{"formula": "PdNiGeSi", "sg": "Pm", "case": "at 9 GPa", "xc": "WC", "density of states within about 0.4 eV of the Fermi level [states/eV per atom]": 0.269}
{"formula": "calcite-type nitrate of soda", "xc": "PBE+D3", "calculated band gap [eV]": 3.0}
{"formula": "SbVC2", "case": "2D sheet, under an in-plane biaxial strain of +1.2%", "xc": "GGA-PBE", "mean distance to the nearest neighbour [Å]": 2.023, "height between the outermost atoms [Å]": 3.379, "shortest distance from V to its first shell of neighbours [Å]": 1.957, "longest distance from V to its first shell of neighbours [Å]": 1.977}
{"formula": "Tl5MnO4", "sg": "Pmn21", "xc": "PBE+U", "largest spin moment on one atom [μB]": 3.820}
{"formula": "GeSi5", "sg": "Pmma", "xc": "Tersoff (force field)", "lowest optical phonon at the zone centre (negative if imaginary) [cm⁻¹]": 88.17}
{"formula": "Cu5CoSbO6", "sg": "Cc", "xc": "PBE+U", "volume [Å³/atom]": 12}
{"formula": "MgZnO2", "sg": "P3m1", "case": "-0.8% (0001) biaxial strain", "xc": "rigid-ion Morse (force field)", "energy relative to the unstrained cell [meV/atom]": 0.748, "mean in-plane stress, positive in tension [GPa]": -1.299}
{"formula": "KCuBrI", "sg": "R3m", "case": "external pressure of 1.5 GPa", "xc": "GGA-PBE", "volume [Å³/atom]": 29}